Relaxed structures from a DFT study of interstitial H near the interface of orthorhombic HfO2(100) on amorphous SiO2

They can include metastable forms and reference structures, such as a clean host or a free molecule. Learned potentials proposed many of the starting structures, and made any amorphous part.

A periodic cell (HHf50O174Si37, charge +1), relaxed in r2SCAN:
262
Lattice="11.2608 0 0 0.0512 11.2991 0 0 0 25.829" pbc="T T T"
O 9.631 7.976 0.002
O 11.116 10.222 0.006
O 6.684 1.083 0.133
O 2.869 6.018 0.175
O 4.913 7.636 0.219
O 9.254 1.917 0.3
O 0.338 6.777 0.324
O 7.221 8.847 0.277
O 2.414 10.905 0.343
O 4.833 4.139 0.402
Hf 2.373 1.835 0.954
Hf 9.063 4.122 0.958
Hf 1.083 4.985 1.002
Hf 3.526 9.288 1.083
Hf 11.232 8.585 1.186
Hf 5.856 2.798 1.349
Hf 4.605 5.862 1.305
Hf 6.785 10.695 1.251
Hf 10.393 0.622 1.442
Hf 8.184 7.381 1.403
O 8.734 10.713 1.744
O 4.201 1.59 1.756
O 10.857 3.686 1.843
O 6.547 6.183 1.864
O 1.837 8.419 1.88
O 0.933 1.087 2.429
O 7.652 3.318 2.416
O 2.004 3.378 2.438
O 5.298 10.043 2.385
O 3.169 5.558 2.647
O 8.849 5.586 2.57
O 4.136 7.868 2.64
O 9.881 7.902 2.551
O 6.438 1.016 2.715
O 10.979 10.195 2.661
O 0.7 6.102 2.94
O 5.266 4.014 3.01
O 7.47 8.623 2.995
O 2.998 10.671 2.992
O 9.75 1.619 3.115
Hf 4.575 0.505 3.593
Hf 0.246 2.84 3.616
Hf 7.023 5.098 3.639
Hf 2.406 7.299 3.616
Hf 9.225 9.659 3.71
Hf 7.897 1.809 4.016
Hf 3.402 4.057 4.015
Hf 10.249 6.282 4.019
Hf 5.622 8.554 3.957
Hf 1.247 10.832 3.97
O 3.47 1.958 4.445
O 10.284 4.218 4.513
O 5.781 6.491 4.467
O 1.226 8.746 4.487
O 8.044 11.051 4.516
O 0.494 1.28 5.006
O 7.249 3.558 5.045
O 9.511 8.077 5.045
O 5.028 10.316 5.004
O 2.72 5.804 5.107
O 1.654 3.533 5.211
O 8.418 5.807 5.194
O 3.905 8.049 5.233
O 10.658 10.339 5.241
O 6.136 1.294 5.301
O 4.635 4.242 5.716
O 0.156 6.507 5.723
O 6.895 8.785 5.683
O 2.443 11.039 5.704
O 9.105 2.018 5.752
Hf 2.283 1.79 6.264
Hf 9.052 4.072 6.281
Hf 4.539 6.322 6.265
Hf 0.058 8.601 6.255
Hf 6.808 10.853 6.267
Hf 10.306 0.629 6.596
Hf 8.068 7.399 6.584
Hf 3.624 9.638 6.6
Hf 5.819 2.867 6.651
Hf 1.343 5.111 6.651
O 6.382 6.195 7.098
O 1.899 8.512 7.117
O 4.097 1.724 7.173
O 10.88 3.948 7.156
O 8.624 10.778 7.15
O 0.819 1.127 7.577
O 9.851 7.927 7.625
O 5.382 10.197 7.638
O 7.597 3.421 7.7
O 3.134 5.633 7.676
O 8.735 5.66 7.813
O 4.254 7.937 7.834
O 10.985 10.169 7.795
O 6.487 1.148 7.942
O 1.971 3.37 7.91
O 0.753 6.23 8.341
O 7.486 8.517 8.329
O 9.725 1.727 8.417
O 5.224 3.929 8.418
O 3.054 10.769 8.361
Hf 4.712 0.634 8.937
Hf 0.169 2.872 8.928
Hf 6.909 5.194 8.889
Hf 2.488 7.396 8.856
Hf 9.177 9.701 8.856
Hf 1.206 10.787 9.127
Hf 10.155 6.4 9.163
Hf 7.885 1.915 9.326
Hf 3.4 4.021 9.33
Hf 5.667 8.666 9.276
O 1.199 8.728 9.637
O 5.658 6.566 9.669
O 10.258 4.327 9.806
O 8.209 11.206 9.929
O 3.497 1.944 9.963
O 0.607 1.218 10.095
O 2.707 5.813 10.237
O 9.549 8.14 10.215
O 5.114 10.425 10.238
O 10.651 10.342 10.328
O 7.256 3.699 10.387
O 8.363 5.954 10.371
O 3.853 8.162 10.51
O 6.138 1.446 10.593
O 1.578 3.529 10.6
O 4.614 4.279 11.043
O 11.248 6.544 11.001
O 6.952 8.91 10.951
O 9.094 2.196 11.135
O 2.24 10.812 11.096
Hf 4.436 6.375 11.42
Hf 0.123 8.638 11.409
Hf 2.157 1.55 11.487
Hf 8.996 4.261 11.466
Hf 9.952 0.414 11.649
Hf 6.706 10.921 11.637
Hf 1.222 5.26 11.827
Hf 8.203 7.537 11.822
Hf 5.881 3.034 12.082
O 6.356 6.335 12.137
O 1.81 8.212 12.286
Hf 3.343 9.472 12.26
O 10.805 3.985 12.487
O 0.275 1.479 12.607
O 8.443 11.023 12.553
O 3.002 5.788 12.81
O 3.468 1.005 12.925
O 9.873 8.16 12.869
O 10.983 10.294 12.899
O 8.757 5.786 12.958
O 5.167 10.343 13.047
O 6.085 1.253 13.105
O 4.596 7.718 13.14
O 1.897 3.275 13.229
O 7.449 3.78 13.196
Si 0.282 2.88 13.387
O 7.275 8.239 13.536
O 4.542 3.409 13.58
Si 6.078 7.203 13.55
Si 4.781 0.498 13.744
O 0.79 5.84 13.757
Si 10.325 9.271 13.983
Si 7.789 5.132 14.109
O 2.731 9.856 14.146
Si 2.272 6.107 14.297
Si 3.156 3.499 14.357
O 6.456 5.979 14.596
O 0.324 8.731 14.832
O 11.023 2.725 14.864
Si 1.91 8.912 15.143
O 9.204 9.633 15.098
O 2.876 4.87 15.159
O 2.55 7.422 15.171
O 4.744 0.655 15.378
O 8.679 4.964 15.449
O 2.834 2.336 15.452
O 0.407 0.321 15.95
Si 11.062 1.796 16.176
Si 4.08 1.81 16.329
O 9.49 7.361 16.4
O 5.037 3.128 16.509
O 9.515 1.585 16.6
Si 9.202 8.952 16.576
Si 9.389 5.772 16.665
O 1.839 9.525 16.675
O 10.797 5.032 16.994
Si 0.589 10.455 17.082
O 0.587 2.644 17.314
O 7.477 3.068 17.313
O 7.781 9.17 17.376
O 10.443 9.672 17.388
Si 6.012 3.584 17.709
Si 8.699 2.192 17.847
O 3.652 1.384 17.856
Si 11.073 3.852 18.075
O 6.07 5.16 18.098
O 8.62 5.563 18.06
O 0.909 11.281 18.47
O 8.1 0.96 18.696
O 9.735 3.129 18.686
Si 7.32 5.804 18.946
Si 7.115 8.915 18.853
O 5.521 2.771 19.026
O 7.299 7.374 19.235
O 5.517 9.119 19.188
Si 4.238 1.852 19.308
O 0.705 4.399 19.283
O 1.31 6.998 19.712
O 7.929 9.889 19.865
Si 0.334 10.973 19.919
Si 8.45 0.083 19.992
O 4.693 0.559 20.141
O 10.049 0.07 20.198
Si 1.189 5.498 20.333
O 0.643 9.492 20.328
O 3.21 2.628 20.372
O 7.447 5.068 20.372
O 3.148 8.793 20.454
H 1.636 1.477 20.555
Si 4.766 8.816 20.613
Si 1.634 8.271 20.666
O 2.661 5.122 20.862
O 1.145 0.734 20.993
O 5.085 4.286 21.158
O 7.88 0.817 21.279
O 5.229 7.441 21.328
Si 3.56 3.918 21.402
Si 6.582 4.607 21.649
O 0.209 5.537 21.623
Si 4.73 0.193 21.723
O 5.183 9.945 21.712
O 7.273 3.268 22.207
O 1.169 7.907 22.169
O 3.262 0.353 22.346
Si 7.221 1.687 22.433
Si 1.762 0.726 22.649
O 5.694 1.164 22.569
O 6.47 5.735 22.804
Si 0.479 6.582 22.843
Si 5.462 7.004 22.88
O 3.378 3.713 23.003
O 1.414 2.215 23.108
O 4.065 6.681 23.606
O 1.145 10.927 23.601
O 10.367 6.749 23.663
O 6.177 8.19 23.739
O 8.085 1.414 23.771
O 1.621 6.119 23.866
Si 2.531 2.917 24.143
Si 2.813 6.934 24.646
O 3.273 1.72 24.899
O 2.624 8.468 25.115
Si 5.853 8.669 25.234
Si 1.095 11.068 25.229
Si 7.886 1.932 25.266
Si 10.139 6.428 25.257
O 1.887 3.593 25.503
O 10.637 4.787 25.52
O 7.392 3.431 25.611
O 5.174 10.097 25.594
O 0.558 1.244 25.729
O 8.588 5.885 25.793

A periodic cell (HHf50O174Si37, charge +1), relaxed in r2SCAN:
262
Lattice="11.2608 0 0 0.0512 11.2991 0 0 0 25.829" pbc="T T T"
O 9.651 7.989 0.014
O 11.171 10.233 0.028
O 6.712 1.086 0.139
O 2.885 6.023 0.167
O 4.949 7.639 0.212
O 9.281 1.92 0.304
O 0.355 6.782 0.324
O 7.246 8.854 0.265
O 4.862 4.15 0.416
O 2.458 10.927 0.384
Hf 2.406 1.853 0.949
Hf 9.08 4.13 0.96
Hf 1.1 4.977 0.974
Hf 3.556 9.304 1.087
Hf 11.256 8.591 1.194
Hf 4.625 5.878 1.299
Hf 6.812 10.697 1.256
Hf 10.431 0.623 1.439
Hf 5.878 2.801 1.356
Hf 8.199 7.393 1.409
O 8.763 10.714 1.747
O 4.227 1.601 1.779
O 10.873 3.697 1.845
O 6.563 6.192 1.877
O 1.863 8.427 1.881
O 0.957 1.097 2.449
O 7.674 3.327 2.419
O 2.023 3.397 2.436
O 5.318 10.056 2.39
O 8.866 5.595 2.575
O 4.161 7.878 2.641
O 9.896 7.911 2.558
O 6.468 1.019 2.721
O 3.205 5.57 2.655
O 11.003 10.2 2.672
O 0.722 6.116 2.946
O 5.29 4.006 3.029
O 7.483 8.64 2.995
O 3.023 10.674 3.023
O 9.771 1.624 3.119
Hf 4.598 0.517 3.601
Hf 0.266 2.847 3.614
Hf 7.038 5.103 3.644
Hf 2.423 7.306 3.611
Hf 9.245 9.669 3.711
Hf 7.922 1.815 4.016
Hf 3.421 4.064 4.015
Hf 10.27 6.287 4.017
Hf 5.637 8.562 3.959
Hf 1.267 10.843 3.978
O 3.482 1.964 4.457
O 10.299 4.223 4.519
O 5.8 6.499 4.478
O 1.243 8.75 4.496
O 8.065 11.058 4.527
O 0.508 1.291 5.02
O 9.527 8.083 5.05
O 5.045 10.321 5.014
O 7.268 3.562 5.052
O 2.735 5.811 5.112
O 1.669 3.541 5.217
O 8.432 5.813 5.201
O 3.921 8.056 5.238
O 10.673 10.346 5.249
O 6.148 1.3 5.306
O 4.65 4.249 5.725
O 0.166 6.511 5.733
O 6.913 8.791 5.69
O 2.452 11.045 5.723
O 9.12 2.023 5.762
Hf 2.294 1.798 6.268
Hf 9.067 4.077 6.281
Hf 4.552 6.328 6.265
Hf 0.072 8.605 6.255
Hf 6.822 10.858 6.269
Hf 10.321 0.633 6.599
Hf 8.084 7.403 6.584
Hf 3.637 9.642 6.602
Hf 5.833 2.871 6.652
Hf 1.355 5.116 6.651
O 6.394 6.202 7.108
O 1.911 8.515 7.127
O 4.109 1.731 7.183
O 10.893 3.952 7.165
O 8.637 10.785 7.161
O 0.83 1.133 7.589
O 9.863 7.933 7.632
O 5.393 10.203 7.643
O 7.608 3.426 7.707
O 3.145 5.637 7.683
O 8.748 5.664 7.82
O 4.265 7.941 7.841
O 10.998 10.172 7.802
O 6.499 1.151 7.949
O 1.983 3.374 7.918
O 7.497 8.522 8.339
O 9.735 1.731 8.428
O 5.235 3.934 8.427
O 0.763 6.232 8.35
O 3.066 10.77 8.373
Hf 4.72 0.637 8.938
Hf 0.179 2.873 8.93
Hf 6.919 5.2 8.89
Hf 2.497 7.401 8.859
Hf 9.189 9.704 8.858
Hf 1.215 10.788 9.131
Hf 10.165 6.404 9.165
Hf 7.895 1.919 9.328
Hf 3.41 4.026 9.329
Hf 5.677 8.67 9.276
O 1.206 8.729 9.647
O 5.667 6.569 9.68
O 10.268 4.329 9.818
O 8.224 11.21 9.945
O 3.505 1.947 9.972
O 0.613 1.219 10.105
O 2.713 5.814 10.244
O 9.556 8.142 10.223
O 5.127 10.429 10.241
O 10.661 10.341 10.336
O 7.262 3.703 10.396
O 8.37 5.957 10.378
O 3.86 8.166 10.517
O 6.146 1.45 10.598
O 1.582 3.531 10.61
O 11.251 6.543 11.011
O 6.958 8.912 10.963
O 9.1 2.199 11.145
O 4.619 4.282 11.05
O 2.248 10.813 11.105
Hf 4.443 6.379 11.422
Hf 0.128 8.638 11.415
Hf 2.162 1.552 11.488
Hf 9.004 4.262 11.466
Hf 6.713 10.924 11.64
Hf 9.95 0.412 11.652
Hf 1.226 5.259 11.828
Hf 8.206 7.539 11.824
Hf 5.886 3.036 12.077
O 6.361 6.33 12.15
O 1.814 8.207 12.293
Hf 3.345 9.471 12.264
O 10.801 3.985 12.51
O 0.272 1.475 12.622
O 8.445 11.03 12.569
O 3.007 5.782 12.815
O 3.467 1.012 12.935
O 9.871 8.161 12.876
O 10.982 10.294 12.911
O 8.762 5.787 12.968
O 6.09 1.258 13.106
O 4.599 7.719 13.146
O 5.167 10.347 13.051
O 1.895 3.275 13.238
O 7.448 3.778 13.209
Si 0.283 2.876 13.395
O 7.279 8.239 13.547
O 4.543 3.407 13.585
Si 6.08 7.206 13.557
Si 4.784 0.505 13.742
O 0.793 5.837 13.765
Si 10.325 9.268 13.991
Si 7.783 5.135 14.104
O 2.726 9.855 14.15
Si 2.277 6.107 14.296
Si 3.156 3.5 14.357
O 6.458 5.983 14.61
O 0.322 8.715 14.835
O 11.038 2.713 14.888
Si 1.908 8.906 15.143
O 9.201 9.628 15.111
O 2.871 4.866 15.167
O 2.556 7.418 15.172
O 4.754 0.671 15.377
O 2.82 2.338 15.458
O 8.672 4.966 15.457
O 0.407 0.295 15.973
Si 11.076 1.76 16.173
Si 4.079 1.818 16.324
O 9.47 7.364 16.431
O 5.023 3.16 16.475
O 9.521 1.589 16.626
Si 9.207 8.967 16.598
Si 9.373 5.783 16.661
O 1.851 9.504 16.677
O 10.794 5.028 16.977
Si 0.624 10.438 17.135
O 7.465 3.124 17.262
O 0.54 2.609 17.361
O 7.788 9.183 17.41
O 10.457 9.667 17.385
Si 5.977 3.628 17.678
O 3.677 1.407 17.849
Si 8.566 2.115 17.768
Si 11.15 3.891 18.041
O 6.077 5.205 18.062
O 8.647 5.53 18.087
O 0.978 11.27 18.485
O 7.947 0.973 18.674
O 9.666 3.139 18.703
Si 7.316 5.822 18.94
Si 7.074 8.922 18.869
O 5.546 2.805 18.992
O 5.468 9.071 19.16
Si 4.257 1.874 19.309
H 9.207 3.715 19.347
O 0.622 4.379 19.341
O 7.321 7.379 19.255
O 1.276 6.936 19.675
O 10.008 0.056 19.904
O 7.816 9.927 19.904
Si 0.345 10.964 19.941
Si 8.425 0.088 19.96
O 4.766 0.586 20.113
O 0.496 9.384 20.119
O 3.291 2.685 20.346
O 7.491 4.992 20.322
Si 1.179 5.484 20.378
O 3.068 8.779 20.379
Si 1.542 8.268 20.576
Si 4.679 8.81 20.582
O 2.647 5.114 20.88
O 0.959 0.512 21.122
O 5.092 4.371 21.156
O 8.009 0.91 21.255
O 5.172 7.449 21.31
Si 3.579 3.918 21.403
Si 6.594 4.622 21.643
Si 4.698 0.21 21.696
O 0.189 5.536 21.652
O 5.075 9.94 21.677
O 1.101 7.939 22.099
O 7.253 3.274 22.211
O 3.258 0.477 22.303
Si 7.252 1.681 22.427
Si 1.691 0.707 22.542
O 5.757 1.092 22.538
O 6.538 5.803 22.744
Si 0.468 6.627 22.839
Si 5.471 7.03 22.857
O 3.397 3.689 22.997
O 1.401 2.186 23.128
O 4.104 6.661 23.618
O 1.251 10.915 23.642
O 10.364 6.774 23.671
O 6.175 8.225 23.714
O 8.11 1.428 23.77
O 1.637 6.193 23.841
Si 2.529 2.877 24.119
Si 2.845 6.951 24.644
O 3.321 1.748 24.933
O 2.674 8.484 25.121
Si 5.874 8.681 25.224
Si 1.155 11.08 25.235
Si 7.913 1.935 25.27
Si 10.152 6.442 25.264
O 1.892 3.598 25.48
O 10.646 4.796 25.512
O 7.418 3.435 25.611
O 5.2 10.107 25.603
O 0.594 1.249 25.752
O 8.601 5.898 25.801

A periodic cell (HHf50O174Si37, charge +1), relaxed in r2SCAN:
262
Lattice="11.2608 0 0 0.0512 11.2991 0 0 0 25.829" pbc="T T T"
O 9.639 7.975 0.001
O 11.146 10.221 0.025
O 6.703 1.069 0.124
O 2.868 6.014 0.154
O 4.926 7.637 0.212
O 9.275 1.898 0.281
O 0.343 6.77 0.311
O 7.232 8.846 0.264
O 4.855 4.141 0.401
O 2.438 10.915 0.382
Hf 9.071 4.117 0.948
Hf 2.392 1.839 0.954
Hf 1.089 4.97 0.975
Hf 3.542 9.298 1.096
Hf 11.245 8.576 1.188
Hf 5.868 2.791 1.344
Hf 4.612 5.867 1.288
Hf 6.802 10.687 1.257
Hf 10.417 0.614 1.441
Hf 8.19 7.38 1.4
O 8.752 10.706 1.744
O 4.218 1.592 1.77
O 10.863 3.683 1.834
O 6.55 6.184 1.864
O 1.85 8.415 1.88
O 0.947 1.087 2.442
O 7.664 3.315 2.402
O 2.012 3.386 2.431
O 5.309 10.044 2.389
O 9.886 7.899 2.549
O 3.192 5.559 2.643
O 8.856 5.584 2.565
O 4.149 7.869 2.642
O 6.458 1.012 2.712
O 10.994 10.19 2.667
O 0.711 6.103 2.933
O 5.282 3.999 3.014
O 7.476 8.63 2.988
O 3.014 10.666 3.01
O 9.761 1.619 3.111
Hf 4.591 0.508 3.598
Hf 0.258 2.84 3.611
Hf 7.03 5.096 3.634
Hf 2.414 7.295 3.61
Hf 9.237 9.658 3.709
Hf 7.912 1.808 4.011
Hf 3.415 4.056 4.009
Hf 10.26 6.278 4.012
Hf 5.631 8.553 3.958
Hf 1.26 10.833 3.974
O 3.477 1.958 4.446
O 10.291 4.216 4.509
O 5.794 6.49 4.469
O 1.24 8.743 4.49
O 8.058 11.051 4.517
O 0.502 1.283 5.01
O 7.262 3.556 5.04
O 9.522 8.075 5.042
O 5.039 10.314 5.008
O 2.732 5.803 5.104
O 1.664 3.535 5.207
O 8.427 5.806 5.192
O 3.918 8.048 5.238
O 10.668 10.338 5.244
O 6.143 1.293 5.297
O 4.646 4.243 5.715
O 0.165 6.505 5.72
O 6.91 8.786 5.681
O 2.45 11.04 5.712
O 9.114 2.017 5.752
Hf 2.291 1.793 6.263
Hf 9.062 4.071 6.277
Hf 4.549 6.321 6.263
Hf 0.069 8.599 6.253
Hf 6.819 10.853 6.264
Hf 10.316 0.629 6.596
Hf 5.829 2.867 6.647
Hf 1.353 5.111 6.646
Hf 8.079 7.398 6.581
Hf 3.634 9.638 6.6
O 6.39 6.199 7.1
O 1.907 8.513 7.121
O 4.108 1.725 7.171
O 10.891 3.948 7.152
O 8.634 10.779 7.152
O 0.828 1.128 7.577
O 9.86 7.928 7.624
O 5.392 10.198 7.635
O 7.605 3.422 7.698
O 3.143 5.635 7.676
O 8.743 5.661 7.811
O 4.261 7.939 7.84
O 10.995 10.168 7.797
O 6.499 1.149 7.94
O 1.983 3.37 7.906
O 0.762 6.231 8.34
O 7.494 8.519 8.331
O 9.735 1.727 8.418
O 5.233 3.931 8.417
O 3.066 10.769 8.365
Hf 4.723 0.635 8.932
Hf 0.18 2.872 8.924
Hf 6.916 5.196 8.887
Hf 2.497 7.398 8.857
Hf 9.185 9.702 8.855
Hf 1.216 10.784 9.126
Hf 10.163 6.4 9.159
Hf 7.895 1.917 9.324
Hf 3.409 4.024 9.328
Hf 5.676 8.667 9.277
O 1.209 8.727 9.644
O 5.666 6.567 9.675
O 10.262 4.328 9.798
O 8.223 11.208 9.936
O 3.51 1.946 9.963
O 0.625 1.217 10.089
O 2.718 5.817 10.238
O 9.555 8.141 10.215
O 5.133 10.43 10.231
O 10.661 10.343 10.33
O 7.263 3.701 10.386
O 8.369 5.955 10.371
O 3.862 8.168 10.527
O 6.149 1.449 10.595
O 1.586 3.534 10.59
O 4.619 4.281 11.045
O 11.257 6.546 10.997
O 6.958 8.91 10.957
O 9.103 2.199 11.135
O 2.251 10.807 11.106
Hf 4.445 6.379 11.425
Hf 0.125 8.639 11.409
Hf 2.171 1.547 11.48
Hf 9.004 4.263 11.461
Hf 9.951 0.413 11.647
Hf 6.708 10.922 11.639
Hf 1.233 5.266 11.82
Hf 8.205 7.534 11.821
Hf 5.892 3.037 12.08
O 6.361 6.328 12.146
O 1.803 8.214 12.305
Hf 3.336 9.468 12.289
O 10.819 3.99 12.466
O 0.286 1.479 12.596
O 8.444 11.027 12.558
O 3.003 5.802 12.814
O 3.468 1.004 12.934
O 9.875 8.156 12.865
O 10.975 10.296 12.906
O 8.768 5.783 12.961
O 6.088 1.256 13.104
O 5.166 10.345 13.055
O 1.915 3.281 13.211
O 7.462 3.776 13.198
O 4.604 7.713 13.16
Si 0.299 2.886 13.36
O 7.282 8.233 13.54
O 4.554 3.415 13.582
Si 6.087 7.195 13.56
Si 4.785 0.504 13.748
O 0.789 5.838 13.754
Si 10.31 9.269 13.98
Si 7.806 5.124 14.113
O 2.72 9.851 14.181
Si 3.164 3.506 14.35
Si 2.267 6.114 14.301
O 6.476 5.974 14.607
O 11.048 2.744 14.838
O 0.299 8.739 14.851
O 9.167 9.609 15.085
O 2.879 4.874 15.155
O 2.521 7.423 15.196
Si 1.885 8.915 15.174
O 4.749 0.664 15.383
O 2.837 2.341 15.443
O 8.698 4.949 15.454
O 0.385 0.309 15.922
Si 11.075 1.799 16.133
Si 4.075 1.815 16.332
O 9.477 7.345 16.417
O 9.514 1.608 16.521
O 5.03 3.136 16.519
Si 9.161 8.932 16.561
Si 9.398 5.753 16.679
O 1.782 9.529 16.713
O 10.807 5.021 17.025
Si 0.521 10.464 17.081
O 0.596 2.631 17.28
O 7.476 3.047 17.297
O 7.731 9.135 17.364
O 10.367 9.692 17.381
Si 6.014 3.561 17.72
Si 8.718 2.186 17.783
O 3.648 1.389 17.855
Si 11.094 3.815 18.077
O 6.079 5.131 18.131
O 8.625 5.536 18.071
O 0.703 0.05 18.458
O 8.177 0.891 18.605
O 9.744 3.079 18.669
Si 7.054 8.863 18.826
O 5.569 2.712 19.025
Si 7.333 5.772 18.969
O 5.464 9.059 19.16
Si 4.241 1.842 19.314
O 0.709 4.31 19.313
O 7.3 7.348 19.251
O 1.31 6.888 19.663
Si 8.318 0.068 19.942
O 7.85 9.876 19.851
Si 0.439 10.917 19.949
O 0.559 9.351 20.034
O 4.707 0.523 20.109
O 10.004 0.009 20.358
O 3.298 2.65 20.378
O 7.487 5.049 20.398
Si 1.185 5.42 20.352
O 3.085 8.758 20.414
Si 1.569 8.205 20.563
Si 4.702 8.777 20.592
O 2.65 5.096 20.914
O 1.001 0.49 21.126
H 10.075 0.546 21.167
O 7.917 0.906 21.224
O 5.098 4.348 21.165
O 5.19 7.418 21.318
Si 3.587 3.902 21.416
O 0.187 5.513 21.626
Si 4.694 0.166 21.693
Si 6.589 4.632 21.672
O 5.129 9.91 21.676
O 1.044 7.939 22.069
O 7.237 3.276 22.25
O 3.262 0.373 22.339
Si 7.198 1.695 22.437
O 5.713 1.095 22.533
Si 1.722 0.682 22.578
O 6.5 5.774 22.812
Si 0.443 6.604 22.81
Si 5.457 7.018 22.877
O 3.413 3.673 23.014
O 1.42 2.17 23.114
O 4.074 6.681 23.615
O 1.203 10.904 23.642
O 8.092 1.39 23.748
O 10.343 6.75 23.652
O 6.162 8.223 23.72
O 1.616 6.2 23.82
Si 2.537 2.87 24.128
Si 2.814 6.954 24.641
O 3.308 1.72 24.93
O 2.641 8.485 25.124
Si 10.141 6.427 25.25
Si 5.857 8.678 25.228
Si 1.133 11.066 25.244
Si 7.905 1.914 25.256
O 1.888 3.583 25.48
O 10.639 4.782 25.502
O 7.413 3.416 25.589
O 5.184 10.103 25.605
O 0.58 1.239 25.746
O 8.592 5.883 25.791
